GGA-PBEsol predicts that a (0001)-oriented Ga1 In1 O3 surface (space group R$\bar{3}$, rhombohedral) (thickness t = 18.8 Å) has a surface energy of 1.2 J/m².

GGA-PBE gives La substituting for Y in YScCo4B4 (space group P4/mmm) (1 in 4) a substitution energy of 0.8 eV.

GGA-PBEsol predicts that a (110)-oriented Ga1 P1 surface (thickness t = 9.6 Å) has a computed band gap of 0.9 eV. Measurements on bulk Ga1 P1 (F-43m) find a band gap of 2.24 eV (300 K).

GGA-PBEsol gives a (110)-oriented B2 C3 Th3 surface (space group P2/m, monoclinic) (thickness t = 7.8 Å) a surface energy of 1.3 J/m².